First-principles data

amorphous oxide with a metal composition of In:Ga:Zn = 3:1:1, O atom (neighbours In at 2.04 Å (which has 5 O), In at 2.08 Å (6 O), In at 2.10 Å (4 O); 2.67 Å from the defect) at an O vacancy holding one H (charge -1; as H on metal; the missing O was bonded to 2 In and 2 Zn; nearest metals Zn at 1.7 Å, In at 1.9 Å, Zn at 2.2 Å, In at 2.4 Å and Zn at 3.3 Å) by HSE06 on r2SCAN geometries (remark: such values missed their lab check; a learned potential made the glass; it may ionize in a larger cell; metals trap two of the electrons, and in HSE06 such forms are almost never as stable as charge +1) -> ¹⁷O C_Q 4.95 MHz, EFG asymmetry parameter η 0.48
amorphous In-Ga-Zn oxide (In:Ga:Zn = 1:4:1), O atom (bonded to 1 In and 2 Ga; 3.33 Å from the defect) at interstitial H (charge +1; as a hydroxyl; nearest metals Zn at 2.5 Å, Ga at 2.6 Å, In at 2.6 Å, Ga at 2.8 Å and Ga at 2.8 Å) by DFT-r2SCAN (remark: not checked against measurements; a learned potential made the glass; includes a lasting rearrangement of the glass; without the cell's charged background, about 0.2 eV higher per unit of positive charge; with the core hole its sign may differ) -> ΔE_B(O 1s, initial state) with respect to the pristine-film O average -0.27 eV, initial-state ΔBE(O 1s) vs. the same atom without the defect -0.09 eV
HfZrO4 (Pc), Mg on Hf's site next to interstitial H, net spin 1 μB at charge -2 and 0 μB at charge -3 by DFT-HSE06 (remark: one charge is never the lowest (negative U); the pair isn't bound at some charges; one vibration describes it poorly; the host also self-traps holes; such barriers missed their lab check, and real ones can be far lower) -> classical hole-capture energy barrier from the crossing of the configuration-coordinate curves, initial charge -3 0.38 eV
amorphous oxide with a metal composition of In:Ga:Zn = 5:1:6, O atom (neighbours Zn at 1.99 Å (which has 4 O), Zn at 2.02 Å (4 O), In at 2.11 Å (3 O), In at 2.19 Å (6 O); 3.36 Å from the defect) at an O vacancy holding one H (charge 0; as H on metal; the missing O was bonded to 2 In and 2 Zn; nearest metals In at 1.7 Å, In at 2.1 Å, Zn at 2.5 Å, Zn at 2.7 Å and Zn at 2.9 Å) by DFT-r2SCAN (remark: not checked against measurements; a learned potential made the glass; it may ionize in a larger cell; this form is never the stable one in HSE06) -> ¹⁷O a_iso -41.2 MHz, smallest-magnitude ¹⁷O A-tensor principal component -30.1 MHz, ¹⁷O hyperfine principal value (intermediate in magnitude) -30.3 MHz, principal ¹⁷O HFCC (largest in magnitude) -63.2 MHz